Computed values

Nb₂MnRh₃ [Cmmm, #65]
functional: DFT (r2SCAN)
interband ε2 (3 eV): 26
interband ε2 (5 eV): 11

Y₆SnGe₂Te₃ [C2/m, #12]
functional: r2SCAN+rVV10
interband ε2 (3 eV): 9.2
interband ε2 (5 eV): 9.7

HfCrCo [Imma, #74]
functional: DFT (r2SCAN)
interband ε2 (3 eV): 20
interband ε2 (5 eV): 9.1

BaScCo₄P₄ [P4/mmm, #123]
functional: DFT (r2SCAN)
interband ε2 (3 eV): 9.3
interband ε2 (5 eV): 8.6

MgNiSn [Pnma]
functional: DFT (r2SCAN)
interband ε2 (3 eV): 14
interband ε2 (5 eV): 7.3

Hf₄CuP [P4/mcc, #124]
functional: DFT (r2SCAN)
interband ε2 (0.5 eV): 62
interband ε2 (0.75 eV): 57
interband ε2 (1 eV): 46
interband ε2 (1.25 eV): 31
interband ε2 (1.5 eV): 23
interband ε2 (2 eV): 18

Hf₃AgC [Cmcm, #63]
functional: DFT (r2SCAN)
interband ε2 (0.5 eV): 47
interband ε2 (0.75 eV): 37
interband ε2 (1 eV): 30
interband ε2 (1.25 eV): 26
interband ε2 (1.5 eV): 23
interband ε2 (2 eV): 16

HfCoRuIn [F-43m]
functional: DFT (r2SCAN)
interband ε2 (0.5 eV): 21
interband ε2 (0.75 eV): 27
interband ε2 (1 eV): 46
interband ε2 (1.25 eV): 54
interband ε2 (1.5 eV): 26
interband ε2 (2 eV): 23